Calculated properties

crystal & space group & method & result \\
\hline
calcite-type AlBO3 & No. 167 & AFQMC on cohesion (against r²SCAN) & change in cohesive energy on going from DFT to auxiliary-field QMC -0.02 eV per atom \\
AsCl5 & No. 215 & r²SCAN+rVV10 & E_f -0.61 eV per atom \\
K8Cu3O8 & No. 2 & DFT-r2SCAN & E_f -1.18 eV per atom \\
W3Te2Br2 & No. 146 & r²SCAN+D4 & crystal density 9.05 g/cm^3; decomposition energy (negative if stable) 172 meV/atom \\
FrFeMo2O8 & No. 62 & r²SCAN+U & crystal density 4.92 g/cm^3; decomposition energy (negative if stable) 13 meV/atom \\
KBaP & No. 216 & HSE06 under pressure (with r²SCAN's cells and pressures) & HSE06 bandgap deformation potential dE_g/dlnV -2.20 eV; derivative of the minimum direct HSE06 bandgap with respect to ln V 0.33 eV \\
HfRuSi & Ima2 & DFT-PBE & crystal density 10.83 g/cm^3; decomposition energy (negative if stable) -122 meV/atom; E_coh 6.84 eV per atom; electronic density of states at the Fermi level N(EF) 0.38 per eV per atom \\
Li2Mg4GeAs2 & Imm2 & DFT-r2SCAN & volume 20.3 Å³/atom \\